First-principles data

Crystal  Space group  System  Theory  Result
Ag2Sb  Fm-3m  -  BEEF-vdW  lowest optical phonon at the zone centre (negative if imaginary) 77.27 cm⁻¹
Rb3AuCl2  I4/mmm  -  DFT (PBEsol)  lowest optical phonon at the zone centre (negative if imaginary) 22.84 cm⁻¹; mean electronic relative permittivity 2.908; long-wavelength refractive index (mean over directions) 1.705; birefringence (extraordinary less ordinary index) -0.060
Mg2ZrN2  P-3m1  uniaxial strain ∥ [0001]: -2%  DFT (PBEsol)  lowest optical phonon at the zone centre (negative if imaginary) 179.0 cm⁻¹
TiPt2In  P4/mmm  -  DFT (PBEsol)  lowest optical phonon at the zone centre (negative if imaginary) 83.11 cm⁻¹
Co3Ni  Pm-3m  external pressure of 4.5 GPa  MEAM (force field)  lowest optical phonon at the zone centre (negative if imaginary) 215.2 cm⁻¹
PbSe2  I4/mcm  -0.75% biaxial strain in the (001) plane  DFT-LDA  lowest optical phonon at the zone centre (negative if imaginary) -50.94 cm⁻¹
Ba2ZrTiN4  I-4  -  optB88-vdW  lowest optical phonon at the zone centre (negative if imaginary) 78.89 cm⁻¹
Au2Ge2BiSb  Pm  uniaxially strained by +1% along [001], zero transverse strain  r2SCAN meta-GGA  lowest optical phonon at the zone centre (negative if imaginary) 36.96 cm⁻¹